Computed values

Hf3S5Te, sheet, +1.5% biaxial strain in its plane; PBEsol; electron affinity (EA): 4.93 eV
BiSbSeTe2, ultrathin sheet; HSE06 (remark: doubtful); electron affinity (EA): 4.24 eV
ZrTiSn2S8, ultrathin sheet, biaxial in-plane strain ε = +0.75%; PBEsol; electron affinity (EA): 5.81 eV
BiSb5Se9, ultrathin sheet; PBE; electron affinity (EA): 5.00 eV
InGaTe2, ultrathin sheet; r²SCAN (remark: doubtful); electron affinity (EA): 3.83 eV
VSeTe, ultrathin sheet, uniaxial strain of +3% parallel to the shortest primitive vector, no Poisson relaxation; r²SCAN+rVV10; electron affinity (EA): 5.22 eV
NbWReS6, ultrathin sheet, biaxial in-plane strain ε = +1.2%; LDA; electron affinity (EA): 4.67 eV
CrPS4, sheet; PBEsol; electron affinity (EA): 4.99 eV
tin(IV) oxide, ultrathin sheet, -1% in-plane uniaxial strain perpendicular to the shortest lattice vector; vdW-DF2; electron affinity (EA): 6.76 eV
In8Te2Se5S, ultrathin sheet, -3% in-plane uniaxial strain perpendicular to the shortest lattice vector; PBE+D3(BJ); electron affinity (EA): 4.12 eV
titanium(IV) selenide, ultrathin sheet, lattice parameters set to SnSe2 values; r²SCAN; electron affinity (EA): 5.52 eV
SnZnSe2, ultrathin sheet; PBE (remark: doubtful); electron affinity (EA): 4.13 eV
SnGeBi4Te8, ultrathin sheet, uniaxial ε = +1% along the shortest lattice translation; PBE; electron affinity (EA): 3.61 eV
WMoTe4, ultrathin sheet, biaxial in-plane strain ε = +0.5%; PBEsol; electron affinity (EA): 3.70 eV
Pb3BiSb5Te12, sheet; r²SCAN+rVV10; electron affinity (EA): 4.31 eV
Sb2SeTe2, ultrathin sheet, biaxial in-plane strain ε = -0.8%; PBEsol (remark: doubtful); electron affinity (EA): 4.02 eV
HgZnCl4, ultrathin sheet, lattice parameters set to HgZnBr4 values; PBEsol; electron affinity (EA): 5.06 eV
BiSbSe2Te, sheet; rSCAN; electron affinity (EA): 4.66 eV
SnS2, sheet; HSE06@PBE; electron affinity (EA): 5.03 eV
BiSb3Te6, sheet; HSE06; electron affinity (EA): 4.37 eV
SnPt2SSe5, ultrathin sheet; PBE (remark: doubtful: the k-points may have missed a band edge, or a crossing of bands); electron affinity (EA): 4.58 eV
PbO, sheet, on the lattice of SnO; PBEsol; electron affinity (EA): 1.87 eV
Mo2SSe3, ultrathin sheet, biaxial in-plane strain ε = +1.5%; PBE+rVV10L (remark: doubtful); electron affinity (EA): 3.92 eV
thallium monoiodide, ultrathin sheet, biaxial in-plane strain ε = +4.5%; r²SCAN; electron affinity (EA): 2.45 eV